{"compound": "SiO2(101) (α-cristobalite, single SiOH: 4.9 nm⁻²)", "system": "Ir atom (in a molecule with no bond to the surface; bonded to 9 C) of intact adsorbed (1,5-cyclooctadiene)(ethylcyclopentadienyl)iridium, adsorbate coverage of 0.61 per nm²", "method": "r²SCAN ΔSCF on r²SCAN+rVV10 geometries", "remark": "not checked against measurements; less sure for a transition metal in a compound", "core-level Ir 4f7/2 binding-energy shift (relative to Ir bonded to 9 C in gaseous Ir(EtCp)(cod)) [eV]": 0.25, "initial-state part of the Ir 4f7/2 shift (relative to Ir bonded to 9 C in gaseous Ir(EtCp)(cod)) [eV]": 0.82, "final-state (screening) part of the Ir 4f7/2 shift (relative to Ir bonded to 9 C in gaseous Ir(EtCp)(cod)) [eV]": -0.57}
{"compound": "an O vacancy near the interface of amorphous ZrO2 on amorphous Al2O3", "system": "0.6 Å into the amorphous ZrO2 from interface 1, at a site bonded to 3 Zr, Fermi level at the VBM of amorphous ZrO2, against O2 molecules", "method": "HSE06", "remark": "one site in one model; not converged with the cell's size; a lower structure may be missing; not checked against measurements", "ΔH_f (q = +2) [eV]": -2.32}
{"compound": "low-density amorphous structure of InGaZnO4 at 5.53 grams per cubic centimetre", "system": "11 O atoms (those within 4 Å of the defect) at an O vacancy (charge +2; the missing O was bonded to 1 In, 1 Ga and 2 Zn; nearest metals Zn at 1.5 Å, Ga at 2.3 Å, In at 2.4 Å, Ga at 3.2 Å and Zn at 3.3 Å)", "method": "r2SCAN", "remark": "not checked against measurements; a learned potential made the glass; without the cell's charged background, about 0.2 eV higher per unit of positive charge", "average O 1s XPS binding-energy shift (initial-state approximation, referenced to the same atoms without the defect) [eV]": 0.13}
{"compound": "zinc-blende ZnS", "space_group": "F-43m", "system": "Pb on Zn's site, net spin 0 μB at charge +2 and 1 μB at charge +1", "method": "HSE06", "generalized coordinate change ΔQ, charge states +2/+1 [amu^½ Å]": 2.03, "largest single-atom relaxation between charge states +2 and +1 [Å]": 0.13}
{"compound": "Ag", "space_group": "Fm-3m", "system": "dissolved Be", "method": "r2SCAN", "remark": "this method missed its lab check on differences between solutes", "equilibrium activation energy for diffusion by the vacancy mechanism, relative to its most stable site [eV]": 1.12}
{"compound": "HfS2, P-3m1 phase, with 5.56% of S replaced by As (1.7 × 10^21 cm^-3)", "system": "periodically doped bulk layered solid, neutral dopants, cell held at the pristine r2SCAN+rVV10 size and shape, no spin-orbit interaction", "method": "TASK on r²SCAN+rVV10 geometries", "remark": "not checked against measurements; its carriers are neither clearly free nor bound; the valence band edge is ill-defined", "theoretical mean energy of the minority-spin As p level in the gap above the valence band edge [eV]": 0.24, "theoretical bottom of the minority-spin As p level in the gap above the valence band edge [eV]": -0.20, "theoretical E_top(As p, minority spin, in gap) − E_VBM [eV]": 0.87, "minority-spin in-gap As p level occupation [%]": 68, "percentage of the minority-spin As p in-gap level residing on the As atom [%]": 34}
{"compound": "association complex formed by Nb(CH3O)5 and Zn(C2H5)2 in the gas phase before they exchange ligands to yield Nb(C2H5)(CH3O)4 and Zn(C2H5)(CH3O)", "system": "singlet spin state", "method": "ωB97X-D3(BJ)", "r(Nb–O) of the scissile bond [Å]": 1.98, "Nb-O Mayer bond order (bond broken by the reaction)": 0.70, "r(Zn–C) of the scissile bond [Å]": 2.03, "Zn-C Mayer bond order (bond broken by the reaction)": 0.78, "Nb-C internuclear distance for the bond formed in going from reactants to products [Å]": 2.87, "Mayer bond order of the Nb–C bond formed in the reaction": 0.23}
{"compound": "rutile (titania)", "system": "rhenium substituting for titanium, spin state with total moment 1 μB for defect charge +2 and 2 μB for defect charge +1, metastable form of the defect at charge +1", "method": "HSE06", "remark": "depends on the cell's size; such barriers missed their lab check, and real ones can be far lower", "nonradiative electron capture barrier in the Marcus approximation, charge state +2 before capture [eV]": 0.03}